{"compound": "triclinic ordered Sn0.375Si0.625", "space_group": "P1, no. 1", "system": "neutral silicon on the tin site (next to 1 Si and 3 Sn), 32-atom cell", "method": "GGA-PBE", "electronic DOS in a window of about ±0.4 eV centered on the Fermi energy [states/eV per atom]": 0.131}